[HSE06] CdHgS2 [I-42d], +0.5% biaxial strain in the (100) plane: volume per atom = 25.8 Å^3/atom
[PBEsol] rock-salt CCr, +1.6% biaxial strain in the (110) plane, other dimensions held: net spin moment = 0.52 μ_B/atom
[r²SCAN+SOC] GaInSe2 [P21/m, No. 11]: E_f = -0.53 eV per atom
[PET-OMAD-S (machine-learned potential)] AsGaInP [P3m1, No. 156]: bulk modulus B0 = 62 GPa
[AM05] HfNi6Sn [P-6m2, No. 187]: E_f = -0.33 eV per atom
[SevenNet-0+D3(BJ) (machine-learned potential)] H3NbSe6Ta2 [Cm, No. 8]: volume per atom = 18.2 Å^3/atom
[HSE06] Se3SiTl2 [P-1, No. 2], -1.6% biaxial strain in the (001) plane (remark: without LO-TO splitting): maximum zone-center phonon frequency (no LO-TO splitting) = 466 cm⁻¹
[r2SCAN] Si3As4 [Fd-3m]: volume per atom = 19.8 Å^3/atom
[PET-MAD-S 1.6 (machine-learned potential)] AgAl3Sb2Te2 [P-4m2, No. 115] (remark: without LO-TO splitting): maximum zone-center phonon frequency (no LO-TO splitting) = 336 cm⁻¹
[PBEsol] CdS2Se2Zn3 [R3m, No. 160]: lowest zone-centre optic mode frequency (negative when imaginary) = 34.37 cm⁻¹
[WC] CsKTe [F-43m, No. 216] (remark: doubtful): direction-averaged hole mass mh (harmonic mean) = 2.139 m₀
[PBEsol] AgHg2ScSe4 [I-42m, No. 121]: volume per atom = 27.7 Å^3/atom
[PET-OMat-S (machine-learned potential)] FeGe3Ir4 [P4/mmm, No. 123] (remark: without LO-TO splitting): maximum zone-center phonon frequency (no LO-TO splitting) = 221 cm⁻¹
[PBEsol] HfRu4VN6 [P3m1]: theoretical energy band gap = 0.00 eV
[PET-MAD-S 1.6 (machine-learned potential)] Sr4Te3 [R-3m, No. 166]: lowest zone-centre optic mode frequency (negative when imaginary) = 36.97 cm⁻¹
[evGW@r²SCAN] dehydroxylated pyrophyllite (Al2O11Si4), +2.25% biaxial strain in the (001) plane: theoretical minimum vertical band gap = 8.267 eV
[PBEsol] AlIn3P2Sb2 [P3m1, No. 156]: VRH shear modulus G = 23.27 GPa, E_VRH = 60.98 GPa, elastic stiffness c11 = 83.42 GPa, elastic stiffness c12 = 38.99 GPa, elastic stiffness c13 = 31.95 GPa, elastic stiffness c33 = 110.7 GPa
[r2SCAN] Cd3Se4Zn [I-42m, No. 121]: volume per atom = 27.2 Å^3/atom
[MN15-L] AlAs2B3P2 [P3m1, No. 156], +1% biaxial strain in the (0001) plane: density of states within about 0.2 eV of the Fermi energy = 0.073 states/eV per atom
[HSE06] chalcopyrite GeMgP2, -1% biaxial strain in the (100) plane: theoretical energy band gap = 2.03 eV; vs expt.: unstrained GeMgP2 (sphalerite, F-43m): band gap 2.0 eV
[PET-OMat-S (machine-learned potential)] BaMg2P2 [P-3m1, No. 164]: energy relative to the I4/mmm phase = -26.88 meV/atom
[r²SCAN+rVV10] WRuIrCo [Pmmm]: E_f = -0.09 eV per atom
[PBEsol] H6RuSrZn [R3m, No. 160]: direction-averaged hole mass mh (harmonic mean) = 5.142 m₀, VRH shear modulus G = 11.61 GPa, E_VRH = 32.37 GPa, elastic stiffness c11 = 110.8 GPa, elastic stiffness c12 = 36.23 GPa
[PBEsol] N5TaW4 [Amm2, No. 38]: E_f = -0.49 eV per atom